formula, space group, case, method, remark, result
Sr2PdO3, #71, -, "HSE06 with spin-orbit coupling where it matters, at 300 K", -, hole density-of-states effective mass (HSE06) 6.02 m₀
RbLiZn3O4, #8, carriers: holes, "HSE06 with spin-orbit coupling where it matters, at 300 K", -, hole density-of-states effective mass (HSE06) 2.66 m₀
InGaSeS2, #36, -, "HSE06 with spin-orbit coupling where it matters, at 300 K", -, hole density-of-states effective mass (HSE06) 2.41 m₀
Mg3TeO6, #148, carriers: holes, "HSE06 with spin-orbit coupling where it matters, at 300 K", -, hole density-of-states effective mass (HSE06) 11.39 m₀
thortveitite-type Ca2As2O7, #12, -, "HSE06 with spin-orbit coupling where it matters, at 300 K", -, hole density-of-states effective mass (HSE06) 5.69 m₀
YAl3N4, #8, -, "HSE06 with spin-orbit coupling where it matters, at 300 K", -, hole density-of-states effective mass (HSE06) 5.80 m₀
chalcopyrite AgAlSe2, #122, -, "HSE06 with spin-orbit coupling where it matters, at 300 K", -, hole density-of-states effective mass (HSE06) 1.06 m₀
thortveitite-type In2Ge2O7, -, -, "HSE06 with spin-orbit coupling where it matters, at 300 K", -, hole density-of-states effective mass (HSE06) 5.21 m₀
Ca2PtN2, #139, -, HSE06, without spin-orbit coupling, hole density-of-states effective mass (HSE06) 2.19 m₀; valence-band Nv*K* at the HSE06 level 6.6; mh* in the lightest direction (HSE06) 0.55 m₀; mh* in the heaviest direction (HSE06) 0.87 m₀; HSE06 minimum direct VB1–VB2 splitting near the VBM 0.01 eV; assured HSE06 complexity factor for holes 4.3
BaTe3O7, #14, -, "HSE06 with spin-orbit coupling where it matters, at 300 K", -, "hole density-of-states effective mass (HSE06) 16.05 m₀; m*_DOS,e (HSE06) 4.24 m₀"
C2N2, #61, -, "HSE06 with spin-orbit coupling where it matters, at 300 K", -, "hole density-of-states effective mass (HSE06) 3.86 m₀; m*_DOS,e (HSE06) 2.18 m₀"
Nb2PS10, #18, -, HSE06, -, hole density-of-states effective mass (HSE06) 5.93 m₀; valence-band Nv*K* at the HSE06 level 3.1; mh* in the lightest direction (HSE06) 1.36 m₀; HSE06 minimum direct VB1–VB2 splitting near the VBM 0.00 eV; assured HSE06 complexity factor for holes 2.9; assured DOS mass md* for holes from HSE06 4.68 m₀
Sr2Zn2As3, C2/m, -, "HSE06 with spin-orbit coupling where it matters, at 300 K", -, hole density-of-states effective mass (HSE06) 1.16 m₀
Ba4Hf3TiO12, #123, carriers: holes, "HSE06 with spin-orbit coupling where it matters, at 300 K", -, hole density-of-states effective mass (HSE06) 6.76 m₀
AgZn2GaSe4, #121, -, "HSE06 with spin-orbit coupling where it matters, at 300 K", -, hole density-of-states effective mass (HSE06) 0.80 m₀
zinc-blende GaAs, #216, -, "HSE06 with spin-orbit coupling where it matters, at 300 K", -, hole density-of-states effective mass (HSE06) 0.60 m₀
LiAgO, I4/mmm, -, "HSE06 with spin-orbit coupling where it matters, at 300 K", -, hole density-of-states effective mass (HSE06) 2.00 m₀
In5S5Cl, #11, -, "HSE06 with spin-orbit coupling where it matters, at 300 K", -, hole density-of-states effective mass (HSE06) 1.70 m₀
CaBe2P2, #164, -, "HSE06 with spin-orbit coupling where it matters, at 300 K", -, hole density-of-states effective mass (HSE06) 0.44 m₀
Tl2SnSb2S6, #147, -, "HSE06 with spin-orbit coupling where it matters, at 300 K", -, "hole density-of-states effective mass (HSE06) 6.14 m₀; m*_DOS,e (HSE06) 0.39 m₀"
Ag2BeSnS4, I-4, -, "HSE06 with spin-orbit coupling where it matters, at 300 K", -, hole density-of-states effective mass (HSE06) 1.84 m₀
SrAs2S4, #1, -, "HSE06 with spin-orbit coupling where it matters, at 300 K", -, "hole density-of-states effective mass (HSE06) 2.39 m₀; m*_DOS,e (HSE06) 0.87 m₀"
S4N2, #102, -, "HSE06 with spin-orbit coupling where it matters, at 300 K", -, "hole density-of-states effective mass (HSE06) 16.24 m₀; m*_DOS,e (HSE06) 1.48 m₀"
Ba2ZrS4, #139, -, "HSE06 with spin-orbit coupling where it matters, at 300 K", -, "hole density-of-states effective mass (HSE06) 2.05 m₀; m*_DOS,e (HSE06) 0.94 m₀"
orthorhombic ZnSnN2, #33, carriers: holes, "HSE06 with spin-orbit coupling where it matters, at 300 K", -, hole density-of-states effective mass (HSE06) 1.55 m₀
RbZn4P3, P4/mmm, -, "HSE06 with spin-orbit coupling where it matters, at 300 K", -, hole density-of-states effective mass (HSE06) 1.64 m₀
ZrOTe, #129, -, HSE06, -, hole density-of-states effective mass (HSE06) 0.51 m₀; valence-band Nv*K* at the HSE06 level 1.3; mh* in the lightest direction (HSE06) 0.32 m₀; mh* in the heaviest direction (HSE06) 1.52 m₀; HSE06 minimum direct VB1–VB2 splitting near the VBM 0.29 eV; assured HSE06 complexity factor for holes 1.3
GaAl3N4, Pmn21, -, "HSE06 with spin-orbit coupling where it matters, at 300 K", -, hole density-of-states effective mass (HSE06) 1.63 m₀
Ga2SbS4, #126, -, "HSE06 with spin-orbit coupling where it matters, at 300 K", -, hole density-of-states effective mass (HSE06) 3.63 m₀
Zn3WN4, Pmn21, -, "HSE06 with spin-orbit coupling where it matters, at 300 K", -, hole density-of-states effective mass (HSE06) 1.27 m₀
cubic BAs, -, -, "HSE06 with spin-orbit coupling where it matters, at 300 K", -, hole density-of-states effective mass (HSE06) 0.55 m₀
Ba2HfS4, #139, -, "HSE06 with spin-orbit coupling where it matters, at 300 K", -, "hole density-of-states effective mass (HSE06) 2.12 m₀; m*_DOS,e (HSE06) 0.90 m₀"